Compound & Space group & Case & Functional & Result \\
\hline
TiRhPdCu & Pmmm & - & DFT-HSE06 & density of electronic states g(E) within roughly 0.4 eV on either side of the Fermi level 0.236 states/eV per atom \\
AgCu$_{2}$Al$_{5}$ & Cm & neutral point defect $\mathrm{V_{Cu}}$ (next to 7 Al and 5 Cu), supercell of 24 atoms & DFT-r2SCAN & density of electronic states g(E) within roughly 0.4 eV on either side of the Fermi level 0.294 states/eV per atom \\
Ba$_{2}$Zn$_{4}$In$_{3}$Sn & P$\bar{4}$m2 & point defect $\mathrm{Au_{Zn}}$ (site 2 of 3), 1 of 16 replaced & vdW-DF3-opt1 & density of electronic states g(E) within roughly 0.4 eV on either side of the Fermi level 0.438 states/eV per atom \\
Nb$_{2}$CuCS$_{2}$ & P3m1 & neutral point defect $\mathrm{Cu_{S}}$ (6-fold site), supercell of 24 atoms & DFT-PBEsol & density of electronic states g(E) within roughly 0.4 eV on either side of the Fermi level 0.282 states/eV per atom \\
CaLaY2Ru & P4/mmm & - & EV93 & density of electronic states g(E) within roughly 0.4 eV on either side of the Fermi level 1.080 states/eV per atom \\
MgLaCu$_{2}$Si$_{2}$ & C2/m & neutral point defect $\mathrm{V_{Mg}}$, supercell of 24 atoms & DFT-HSE06 & density of electronic states g(E) within roughly 0.4 eV on either side of the Fermi level 0.367 states/eV per atom \\
IrCo$_{7}$ & Fm$\bar{3}$m & - & DFT-r2SCAN & density of electronic states g(E) within roughly 0.4 eV on either side of the Fermi level 0.765 states/eV per atom; spin polarization around the Fermi energy -64.09 %; largest local spin magnetic moment μ$_{spin}$ 1.969 Bohr magnetons \\
SnP$_{2}$ & Pa$\bar{3}$ & - & r2SCAN+rVV10 & density of electronic states g(E) within roughly 0.4 eV on either side of the Fermi level 0.190 states/eV per atom \\
Pd$_{2}$Te$_{2}$SeS & - & 2D sheet & HISS & density of electronic states g(E) within roughly 0.4 eV on either side of the Fermi level 0.294 states/eV per atom \\
HfZrTi$_{4}$N$_{6}$ & P3m1 & point defect $\mathrm{F_{N}}$ (site 2 of 6), 1 of 24 replaced & HISS & density of electronic states g(E) within roughly 0.4 eV on either side of the Fermi level 0.293 states/eV per atom \\
Mg2VO4 & Fd-3m & - & DFT (LDA) & density of electronic states g(E) within roughly 0.4 eV on either side of the Fermi level 0.378 states/eV per atom; spin polarization around the Fermi energy 97.44 %; largest local spin magnetic moment μ$_{spin}$ 0.923 Bohr magnetons \\
Ti5ZnAl2 & C2/m & Pb substituting for Al, 1 in 8 & DFT (LDA) & density of electronic states g(E) within roughly 0.4 eV on either side of the Fermi level 1.038 states/eV per atom \\
Ti3IrRh2 & P4/mmm & V substituting for Ti (next to 8 Rh and 4 Ti), 1 in 12 & v2-sregTM & density of electronic states g(E) within roughly 0.4 eV on either side of the Fermi level 0.993 states/eV per atom; spin polarization around the Fermi energy 2.34 %; largest local spin magnetic moment μ$_{spin}$ 1.433 Bohr magnetons \\
Y5Ge3 & P63/mcm & Co substituting for Ge, 16.7% Co & v2-sregTM & density of electronic states g(E) within roughly 0.4 eV on either side of the Fermi level 0.724 states/eV per atom \\
Ba2AuAg3Sn4 & P-4m2 & neutral Ba vacancy, 30-atom cell & optB88-vdW & density of electronic states g(E) within roughly 0.4 eV on either side of the Fermi level 0.514 states/eV per atom \\
Nb$_{5}$MoC$_{3}$N$_{3}$ & P3m1 & neutral point defect $\mathrm{V_{N}}$ (site 1 of 3), supercell of 48 atoms & GAM & density of electronic states g(E) within roughly 0.4 eV on either side of the Fermi level 0.399 states/eV per atom \\